DFT results

compound & space group & system & functional & remark & surface energy [J/m2] \\
\hline
CuPd$_4$(110) surface & I4/mmm, No. 139 & 3.9-Å-thick slab & r²SCAN & - & 1.78 \\
Al$_8$Rh(110) surface & I4/mmm, No. 139 & 11.9-Å-thick slab & r²SCAN+SOC & - & 1.14 \\
Pd$_6$Sb$_2$P(10$\bar{1}$0) surface & P$\bar{6}$2m, No. 189 & 18.0-Å-thick slab & GGA-PBEsol & - & 0.81 \\
Ag4Al3 & I4/mmm & (101) surface, 8.5 Å film & LDA (VWN) & doubtful: it includes the strain energy of another functional's geometry & 1.23 \\
HCdOF(010) surface & Pmn2$_1$, No. 31 & 11.0-Å-thick slab & vdW-DF3-opt2 & doubtful: it includes the strain energy of another functional's geometry & 0.47 \\
LiCl & F-43m & (110) surface, 11.5 Å film & DFT-LDA & - & 0.33 \\
GaNi$_2$Sc(110) surface & Fm$\bar{3}$m, No. 225 & 4.2-Å-thick slab & HSE12s & doubtful: it includes the strain energy of another functional's geometry & 1.36 \\
Co$_8$Rh(100) surface & I4/mmm, No. 139 & 11.2-Å-thick slab & r²SCAN & - & 2.55 \\
Al$_3$B$_2$As$_5$(100) surface & Imm2, No. 44 & 3.7-Å-thick slab & GAM & - & 0.41 \\
Mg3PtPd2 & P4/mmm & (110) surface, 12.7 Å film & SevenNet-l3i5 (machine-learned potential) & - & 0.98 \\
ScO(11$\bar{2}$0) surface & R$\bar{3}$m, No. 166 & 8.2-Å-thick slab & r²SCAN & - & 1.23 \\
BaMg2FeH8 & P-3m1 & (10-10) surface, 3.9 Å film & r²SCAN & - & 0.54 \\
CuNb$_2$C MAX phase(11$\bar{2}$0) surface & - & 4.7-Å-thick slab & PET-OMat-S (machine-learned potential) & - & 2.30 \\
Y2PdSe & R-3m & (11-20) surface, 5.9 Å film & SevenNet-l3i5 (machine-learned potential) & - & 0.80 \\
Cu$_4$Ni$_3$(001) surface & C2/m, No. 12 & 15.6-Å-thick slab & r²SCAN & - & 2.09 \\
Ga$_2$ZnMgSr(100) surface & I$\bar{4}$m2, No. 119 & 4.4-Å-thick slab & optB88-vdW & doubtful: it includes the strain energy of another functional's geometry & 1.01 \\
ordered PbS$_{0.2}$Se$_{0.8}$(001) surface & I4/m, No. 87 & 12.1-Å-thick slab & GGA-PBEsol & - & 0.25 \\
PbSr$_4$S$_5$(110) surface & I4/m, No. 87 & 20.0-Å-thick slab & PET-OMat-S (machine-learned potential) & - & 0.59 \\
Rh$_3$Mn$_2$Sb(10$\bar{1}$0) surface & P$\bar{3}$m1, No. 164 & 11.3-Å-thick slab & HSEsol & doubtful: it includes the strain energy of another functional's geometry & 1.99 \\
Au$_2$Nb(11$\bar{2}$0) surface & P6/mmm, No. 191 & 11.6-Å-thick slab & BLYP & doubtful: it includes the strain energy of another functional's geometry & 1.06 \\
CuNiZr$_2$(100) surface & P2$_1$/m, No. 11 & 9.9-Å-thick slab & HSE & doubtful: it includes the strain energy of another functional's geometry & 2.06 \\
SrZnOTe & Cmc21 & (100) surface, 10.6 Å film & r²SCAN+rVV10 & doubtful: it includes the strain energy of another functional's geometry & 0.65 \\
Al$_4$Ni$_2$PtIr(100) surface & I4mm, No. 107 & 8.1-Å-thick slab & GGA-PBEsol & - & 1.72 \\
LaAuN & P4/nmm & (100) surface, 9.1 Å film & GGA-PBEsol & - & 1.35 \\